[LDA] titanite-type CaGe2O5 (C2/c), -3% uniaxial strain along [010]: strain energy = 8.563 meV/atom, axial stress under uniaxial loading (tensile positive) = -8.281 GPa
[SG4] Cu2SiS3 (Cmc2_1), +2% uniaxial strain along [100]: strain energy = 2.009 meV/atom, axial stress under uniaxial loading (tensile positive) = 2.027 GPa
[PET-MAD-S 1.6 (machine-learned potential)] Mg3Zr2 (R-3m), +3% biaxial strain in the (0001) plane: strain energy = 13.54 meV/atom, ⟨σ_∥⟩ (tension positive) = 3.047 GPa
[r2SCAN] ordered Mg0.5Cd0.5Se (R3m), -2.4% uniaxial strain along [0001]: strain energy = 3.150 meV/atom, axial stress under uniaxial loading (tensile positive) = -1.447 GPa